Calculated properties

Compound	Symmetry	Functional	Result
Mg2BiSbO6	R-3	r2SCAN+rVV10	hole eff. mass (directional harmonic avg.) 2.204 m0
SnB2TiO6	R-3	r2SCAN meta-GGA	hole eff. mass (directional harmonic avg.) 1.095 m0
B7NP6	I-4m2	mTASK	hole eff. mass (directional harmonic avg.) 0.275 m0
K2AcLuSe4	P2/m	DFT (PBEsol)	hole eff. mass (directional harmonic avg.) 0.470 m0; Hill shear modulus 21.86 GPa; isotropic Young's modulus in the Voigt–Reuss–Hill (VRH) scheme 54.53 GPa; Hill-averaged Poisson ratio 0.247; polycrystalline longitudinal elastic wave velocity v_l 3.457 km s⁻¹